DFT results

Crystal & Symmetry & System & experimental value & Method & Result \\
\hline
eta-carbide-type Ti$_{4}$Ir$_{2}$O & - & - & - & DFT-r2SCAN & density ρ 10.04 g/cm3; energy relative to competing phases -18 meV atom⁻¹; cohesive energy 6.55 eV/atom; N(E$_{F}$) 0.86 per eV per atom \\
TaW$_{2}$Au & P4/nmm & - & - & DFT-r2SCAN & density ρ 18.64 g/cm3; cohesive energy 6.84 eV/atom; N(E$_{F}$) 0.657 per eV per atom \\
pyrite-type PbO$_{2}$ & - & - & PbO2 (P42/mnm): cohesive energy = 3.34 eV per atom (heats of formation); PbO2 (β, P42/mnm): density = 9.375 g/cm³ (single crystal) & DFT-r2SCAN & density ρ 10.28 g/cm3; energy relative to competing phases 35 meV atom⁻¹; cohesive energy 3.76 eV/atom; N(E$_{F}$) 0.04 per eV per atom \\
Ba2BiAlO6 & P21/m & - & - & DFT-r2SCAN & density ρ 5.72 g/cm3; energy relative to competing phases 108 meV atom⁻¹; cohesive energy 5.07 eV/atom \\
TaC & I4/mmm & - & TaC (NaCl type, Fm-3m): density = 14.5 g/cm³ (X-ray density); TaC (cubic, Fm-3m): cohesive energy = 8.51 eV per atom (atomization energy from thermochemical data at 298 K) & DFT-r2SCAN & density ρ 13.94 g/cm3; energy relative to competing phases 427 meV atom⁻¹; cohesive energy 8.05 eV/atom; N(E$_{F}$) 0.35 per eV per atom \\
Ni$_{5}$Cu$_{10}$C$_{2}$ & P3m1 & - & - & DFT-r2SCAN & density ρ 8.79 g/cm3; energy relative to competing phases 90 meV atom⁻¹; cohesive energy 4.47 eV/atom; N(E$_{F}$) 0.44 per eV per atom \\
Ni3Sn-type La$_{3}$Al & - & - & density = 5.971 g/cm³ (hexagonal, X-ray density) & DFT-r2SCAN & density ρ 5.95 g/cm3; energy relative to competing phases -25 meV atom⁻¹; cohesive energy 4.11 eV/atom; N(E$_{F}$) 1.16 per eV per atom \\
CaIrSi & P2$_{1}$3 & - & - & DFT-r2SCAN & density ρ 6.85 g/cm3; energy relative to competing phases 115 meV atom⁻¹; cohesive energy 5.42 eV/atom; N(E$_{F}$) 0.65 per eV per atom \\
LiV$_{4}$C$_{4}$ & I4/mmm & - & - & DFT-r2SCAN & density ρ 4.84 g/cm3; energy relative to competing phases 69 meV atom⁻¹; cohesive energy 6.12 eV/atom; N(E$_{F}$) 0.42 per eV per atom \\
K$_{2}$Ir$_{5}$In$_{2}$Sn$_{8}$ & P$\bar{3}$m1 & - & - & r²SCAN+rVV10 & density ρ 8.32 g/cm3; energy relative to competing phases 77 meV atom⁻¹; cohesive energy 4.55 eV/atom; N(E$_{F}$) 0.53 per eV per atom \\
CaNiO$_{3}$ & R$\bar{3}$ & - & - & r²SCAN+U+rVV10 & density ρ 4.40 g/cm3 \\
Ni$_{2}$ZnGe & Fm$\bar{3}$m & NSP calculation & - & DFT-r2SCAN & density ρ 8.99 g/cm3; cohesive energy 3.87 eV/atom; N(E$_{F}$) 0.442 per eV per atom \\